cubic NaF(100) grown on orthorhombic AlTaO4(010) by r2SCAN+rVV10 -> interface separation energy 1.11 J m⁻², shortest interatomic distance across the interface 1.90 Å, interface dipole Δ -2.62 eV